Calculations on WBeO4N4 [Cm, monoclinic] with r2SCAN+rVV10 yield a density of 4.21 g/cm³ and a cohesive energy of 5.78 eV/atom. Calculations on ErCsO2 [P63/mmc, hexagonal] with r²SCAN (remark: 4f moments left out) yield a magnetic moment of 0.0 μB/atom. With r²SCAN, we obtain for Ru8Ti5Ge3 [Pm-3m, cubic] a shear modulus of 133 GPa and a Young's modulus of 337 GPa. With r2SCAN+rVV10, we obtain for the (011) InCuTeS surface [I212121, orthorhombic] (another cut) a surface energy of 0.6 J/m2. Calculations on MgB12H12 (magnesium closo-dodecaborate) [R-3, rhombohedral] with HSE06 yield a calculated least direct gap of 6.23 eV. With r²SCAN, we obtain for GdAsO3 [Pnma, orthorhombic] a formation energy of -2.5 eV/atom. Calculations on Ti19N20 [Pmmm, orthorhombic] with r²SCAN yield a density of 5.27 g/cm³, an energy above competing phases of 45 meV/atom, a cohesive energy of 6.61 eV/atom and a states at Fermi level of 0.39 per eV per atom. Calculations on the (010) Zr4Mg3N7 surface [C2/m, monoclinic] with r²SCAN yield a work function of 2.4 eV. Calculations on Pd6PrKO8 [Pm-3, cubic] with r²SCAN yield a volume of 12 Å³/atom. Calculations on Ba4Te3 [Pm-3m, cubic] with r2SCAN+rVV10 yield a formation energy of -1.7 eV/atom. Calculations on CrBa3O5 [I4/mcm, tetragonal] with r2SCAN+U yield a largest atomic moment of 1.49 μB, a magnetisation of 0.00 T and a lead of parallel spins over the best other order of -1 meV per magnetic atom. With r²SCAN, we obtain for Ru2Ag2O7 [Fd-3m, cubic] a formation energy of -0.7 eV/atom. With r²SCAN, we obtain for Ti2Ge3As [Cmcm, orthorhombic] a formation energy of -0.5 eV/atom. With r²SCAN, we obtain for GaTi17O36 [Cmmm] a formation energy of -3.2 eV/atom. With HSE06, we obtain for BiHf7Si7O32B [Pm, monoclinic] a calculated band gap of 3.9 eV. Calculations on La4Nd2O9 [C2/m] with r²SCAN yield a shear modulus of 44 GPa and a Young's modulus of 118 GPa.